DFT results

formula & system & functional & remark & result \\
\hline
w-Zn0.67Mg0.33O containing uncompensated V_O at 6.25% of the O sites & 0 GPa, one Zn32Mg16O45 quasirandom supercell, spatially uniform +P to −P switching through P6_3/mmc & r2SCAN+rVV10 & not checked against measurements & switching barrier 61.5 meV per formula unit; energy of the reversed state relative to the start, with the dopants left in place 0.4 meV per formula unit; spontaneous polarization (half the charge switched along c) 83.8 μC/cm² \\
wurtzite-type AlN with magnesium substituted on 8.33% and tantalum on 4.17% of the cation sites & 0 GPa, one Al42Mg4Ta2N48 quasirandom supercell, spatially uniform +P to −P switching through P6_3/mmc & DFT-r2SCAN & not checked against measurements & switching barrier 183.2 meV per formula unit; energy of the reversed state relative to the start, with the dopants left in place 3.5 meV per formula unit; spontaneous polarization (half the charge switched along c) 129.9 μC/cm² \\
Mg-substituted polar orthorhombic HfO2 with Mg on 3.12% of cation sites and 1.56% of the O sites vacant to compensate it & uniform cation-plane-crossing switching path through Pbcm (oxygen crosses), (001) film, ε_biax = -3%, one quasirandom Hf31MgO63 cell & DFT (LDA) & not checked against measurements & switching barrier 110.9 meV per formula unit; energy of the reversed state relative to the start, with the dopants left in place -0.1 meV per formula unit; spontaneous polarization (half the charge switched along c) 66.2 μC/cm² \\
polar orthorhombic (Pca21) Hf0.5Zr0.5O2 & (111) film at +1% biaxial strain, one quasi-random Hf16Zr16O64 cell, lowest unconstrained path found for polarization reversal in 32 formula units & DFT-r2SCAN & not checked against measurements & switching barrier 60.0 meV per formula unit \\
wurtzite-type AlN with zinc substituted on 25% and titanium on 25% of the cation sites & 0 GPa, one Al24Zn12Ti12N48 quasirandom supercell, spatially uniform +P to −P switching through P6_3/mmc & DFT (LDA) & not checked against measurements & switching barrier 82.5 meV per formula unit; energy of the reversed state relative to the start, with the dopants left in place 5.4 meV per formula unit; spontaneous polarization (half the charge switched along c) 125.8 μC/cm² \\
wurtzite Al0.67Sc0.33N:Ge with 12.5% cation-site substitution and 4.17% of cation sites vacant for charge compensation & 0 GPa, one Al24Sc16Ge6N48 quasirandom supercell, lowest of the unconstrained ferroelectric switching paths found, 48 formula units & r2SCAN+rVV10 & not checked against measurements & switching barrier 49.5 meV per formula unit \\
ZrO2 in the polar orthorhombic Pca2_1 structure with La replacing 3.12% and Al replacing 3.12% of the cations, charge-balanced by vacancies on 1.56% of the O sites & cell relaxed to zero stress, single Zr30LaAlO63 SQS, all units switched together via the tetragonal structure & DFT (LDA) & not checked against measurements & switching barrier 25.3 meV per formula unit; energy of the reversed state relative to the start, with the dopants left in place 18.6 meV per formula unit; spontaneous polarization (half the charge switched along c) 50.0 μC/cm² \\
cation–anion codoped Pca2₁ ZrO2 (Y on 3.12% of cation sites, F on 1.56% of anion sites) & stress-free boundary conditions, one quasirandom Zr31YO63F simulation cell, whole-cell polarization switching that swaps polar and spacer layers & DFT-PBEsol & not checked against measurements & switching barrier 47.7 meV per formula unit; energy of the reversed state relative to the start, with the dopants left in place 16.3 meV per formula unit; spontaneous polarization (half the charge switched along c) 52.9 μC/cm² \\
Pb-substituted polar orthorhombic HfO2 with Pb on 6.25% of cation sites and 3.12% of the O sites vacant to compensate it & cell relaxed to zero stress, single Hf30Pb2O62 SQS, all units switched together via the tetragonal structure & DFT-PBEsol & not checked against measurements; the tetragonal structure is distorted & switching barrier 87.5 meV per formula unit; energy of the reversed state relative to the start, with the dopants left in place 80.4 meV per formula unit; spontaneous polarization (half the charge switched along c) 43.3 μC/cm² \\
polar orthorhombic (Pca21) ZrO2 with Ta on 12.5% of the cation sites and N on 6.25% of the anion sites & stress-free, one quasi-random Zr28Ta4O60N4 cell, uniform polarization reversal through the tetragonal structure & DFT (LDA) & not checked against measurements & switching barrier 47.0 meV per formula unit; energy of the reversed state relative to the start, with the dopants left in place 1.0 meV per formula unit; spontaneous polarization (half the charge switched along c) 57.0 μC/cm² \\
polar orthorhombic ZrO2 with Ce substituting for 6.25% of the cations & (111) film with ε_xx = ε_yy = +3% in the film plane, one Zr30Ce2O64 SQS supercell, all polar units switched together via the tetragonal phase & DFT (LDA) & not checked against measurements; probably an upper bound; the tetragonal structure is distorted & switching barrier 11.2 meV per formula unit \\
Ga-substituted polar orthorhombic Hf0.5Zr0.5O2 with Ga on 6.25% of cation sites and 1.56% of the O sites vacant to compensate it & (001)-oriented film at -1% biaxial strain, single Hf15Zr15Ga2O63 special quasirandom structure, lowest unconstrained polarization-switching path found for 32 formula units & r2SCAN+rVV10 & not checked against measurements & switching barrier 31.7 meV per formula unit \\
GaN (wurtzite), Y content 16.7% of cation sites & (0001)-oriented film at -1% biaxial strain, single Ga40Y8N48 special quasirandom structure, lowest unconstrained polarization-switching path found for 48 formula units & DFT-PBEsol & not checked against measurements & switching barrier 91.7 meV per formula unit \\
cation–anion codoped Pca2₁ Hf0.5Zr0.5O2 (Nb on 6.25% of cation sites, N on 3.12% of anion sites) & stress-free boundary conditions, one quasirandom Hf15Zr15Nb2O62N2 simulation cell, whole-cell polarization switching that swaps polar and spacer layers & HSE06 on r2SCAN+rVV10 geometries & not checked against measurements; may be too low, as this method's own top may lie elsewhere; another path to the same state is lower & switching barrier 39.1 meV per formula unit \\
polar orthorhombic (Pca21) ZrO2 with Y on 6.25% of the cation sites and Ta on 6.25% of the cation sites & uniform switching with polar-spacer interchange, (001) film, ε_biax = +2%, one quasirandom Zr28Y2Ta2O64 cell & DFT-PBEsol & not checked against measurements & switching barrier 12.2 meV per formula unit; energy of the reversed state relative to the start, with the dopants left in place -2.0 meV per formula unit; spontaneous polarization (half the charge switched along c) 45.7 μC/cm² \\
polar orthorhombic (Pca21) ZrO2 with Gd on 6.25% of the cation sites and compensating vacancies on 1.56% of the O sites & (001) film at +3% biaxial strain, one quasi-random Zr30Gd2O63 cell, uniform polarization reversal with oxygen crossing the cation planes, through Pbcm & DFT (LDA) & not checked against measurements & switching barrier 137.6 meV per formula unit; energy of the reversed state relative to the start, with the dopants left in place 12.0 meV per formula unit; spontaneous polarization (half the charge switched along c) 68.9 μC/cm² \\
wurtzite-type AlN with zinc substituted on 4.17% and silicon on 4.17% of the cation sites & 0 GPa, one Al44Zn2Si2N48 quasirandom supercell, spatially uniform +P to −P switching through P6_3/mmc & r2SCAN+rVV10 & not checked against measurements & switching barrier 252.5 meV per formula unit; energy of the reversed state relative to the start, with the dopants left in place 0.8 meV per formula unit; spontaneous polarization (half the charge switched along c) 135.9 μC/cm² \\
Y-substituted polar orthorhombic Hf0.5Zr0.5O2 with Y on 6.25% of cation sites and 1.56% of the O sites vacant to compensate it & uniform switching with polar-spacer interchange, (111) film, ε_biax = -3%, one quasirandom Hf15Zr15Y2O63 cell & DFT (LDA) & not checked against measurements & switching barrier 34.2 meV per formula unit; energy of the reversed state relative to the start, with the dopants left in place 22.2 meV per formula unit; spontaneous polarization (half the charge switched along c) 55.6 μC/cm² \\
wurtzite AlN co-doped with Zn on 2.08% of cation sites and O on 2.08% of anion sites & 0 GPa, one Al47ZnN47O quasirandom supercell, lowest of the unconstrained ferroelectric switching paths found, 48 formula units & HSE06 on r2SCAN+rVV10 geometries & not checked against measurements & switching barrier 88.5 meV per formula unit \\
polar orthorhombic Hf0.5Zr0.5O2 with Ti substituting for 3.12% of the cations & 0 GPa, one Zr16Hf15TiO64 quasirandom supercell, lowest of the unconstrained ferroelectric switching paths found, 32 formula units & DFT (LDA) & not checked against measurements; its saddle is one of uniform reversal & switching barrier 50.6 meV per formula unit \\
polar orthorhombic HfO2 with Ce substituting for 25% of the cations & stress-free boundary conditions, one quasirandom Hf24Ce8O64 simulation cell, whole-cell polarization switching that swaps polar and spacer layers & HSE06 on r2SCAN+rVV10 geometries & not checked against measurements & switching barrier 30.2 meV per formula unit \\
polar orthorhombic (Pca21) HfO2 with Ba on 3.12% of the cation sites and compensating vacancies on 1.56% of the O sites & (111) film at +1% biaxial strain, one quasi-random Hf31BaO63 cell, lowest unconstrained path found for polarization reversal in 32 formula units & HSE06 on r2SCAN+rVV10 geometries & not checked against measurements & switching barrier 63.3 meV per formula unit \\
polar orthorhombic (Pca21) Hf0.5Zr0.5O2 with Ge on 6.25% of the cation sites & (001) film at 0% biaxial strain, one quasi-random Hf15Zr15Ge2O64 cell, lowest unconstrained path found for polarization reversal in 32 formula units & DFT-PBEsol & not checked against measurements & switching barrier 20.4 meV per formula unit \\
polar orthorhombic ZrO2 with Ge substituting for 6.25% of the cations & (001)-oriented film at 0% biaxial strain, single Zr30Ge2O64 special quasirandom structure, lowest unconstrained polarization-switching path found for 32 formula units & DFT-PBEsol & not checked against measurements & switching barrier 9.4 meV per formula unit \\
wurtzite Al0.75Sc0.25N with In on 4.17% of the cation sites & stress-free, one quasi-random Al34Sc12In2N48 cell, uniform polarization reversal through the layered hexagonal structure & HSE06 on r2SCAN+rVV10 geometries & not checked against measurements & switching barrier 141.6 meV per formula unit \\
Ba-substituted polar orthorhombic ZrO2 with Ba on 3.12% of cation sites and 1.56% of the O sites vacant to compensate it & uniform cation-plane-crossing switching path through Pbcm (oxygen crosses), (111) film, ε_biax = +1%, one quasirandom Zr31BaO63 cell & DFT (LDA) & not checked against measurements & switching barrier 135.4 meV per formula unit; energy of the reversed state relative to the start, with the dopants left in place 1.6 meV per formula unit; spontaneous polarization (half the charge switched along c) 64.8 μC/cm² \\
polar orthorhombic (Pca21) ZrO2 with Y on 6.25% of the cation sites and Nb on 6.25% of the cation sites & 0 GPa, one Zr28Y2Nb2O64 quasirandom supercell, lowest of the unconstrained ferroelectric switching paths found, 32 formula units & DFT (LDA) & not checked against measurements; its saddle is one of uniform reversal & switching barrier 26.2 meV per formula unit \\
polar orthorhombic (Pca21) Hf0.5Zr0.5O2 with La on 12.5% of the cation sites and Nb on 12.5% of the cation sites & stress-free boundary conditions, one quasirandom Hf12Zr12La4Nb4O64 simulation cell, whole-cell polarization switching that swaps polar and spacer layers & DFT (LDA) & not checked against measurements & switching barrier 18.8 meV per formula unit; energy of the reversed state relative to the start, with the dopants left in place -12.8 meV per formula unit; spontaneous polarization (half the charge switched along c) 52.8 μC/cm² \\
Gd-substituted polar orthorhombic Hf0.5Zr0.5O2 with Gd on 6.25% of cation sites and 1.56% of the O sites vacant to compensate it & uniform switching with polar-spacer interchange, (001) film, ε_biax = -3%, one quasirandom Hf15Zr15Gd2O63 cell & DFT-r2SCAN & not checked against measurements & switching barrier 55.7 meV per formula unit; energy of the reversed state relative to the start, with the dopants left in place 28.1 meV per formula unit; spontaneous polarization (half the charge switched along c) 56.8 μC/cm² \\
orthorhombic Pca2₁ HfO2 with Zr on 25% of cation sites, the dopants ordered in consecutive neighbouring cation planes perpendicular to the polar phase's a axis & zero stress, Hf24Zr8O64 supercell, homogeneous polarization switching via the tetragonal phase & DFT-PBEsol & not checked against measurements & switching barrier 68.9 meV per formula unit; energy of the reversed state relative to the start, with the dopants left in place 0.0 meV per formula unit; spontaneous polarization (half the charge switched along c) 54.5 μC/cm² \\
Al0.67Sc0.33N (wurtzite), Ga content 16.7% of cation sites & 0 GPa, one Al24Sc16Ga8N48 quasirandom supercell, lowest of the unconstrained ferroelectric switching paths found, 48 formula units & HSE06 on r2SCAN+rVV10 geometries & not checked against measurements & switching barrier 66.7 meV per formula unit \\
wurtzite ZnO with Li on 4.17% of the cation sites and Ga on 4.17% of the cation sites & stress-free, one quasi-random Zn44Li2Ga2O48 cell, uniform polarization reversal through the layered hexagonal structure & HSE06 on r2SCAN+rVV10 geometries & not checked against measurements & switching barrier 119.6 meV per formula unit \\